Calculated properties

According to HISS+SOC, the (110) surface of TaCoCuAl (space group F-43m) (6.3 Å film) has a calculated VBM–CBM gap of 0.00 eV.